r2SCAN gives a Ga atom (bonded to 4 O; to 5 O without the defect; 2.44 Å from the defect) at interstitial H (charge -1; as a hydroxyl; nearest metals Ga at 2.4 Å, Ga at 2.4 Å, Zn at 2.5 Å, In at 3.1 Å and In at 3.2 Å) in InGaZnO4 quenched into the amorphous state at 3 K ps⁻¹ (remark: such values missed their lab check; a learned potential made the glass; metals trap two of the electrons, and in HSE06 such forms are almost never as stable as charge +1; includes a lasting rearrangement of the glass) a quadrupole coupling C_Q of ⁷¹Ga of 25.7 MHz and a field-gradient asymmetry η of 0.20.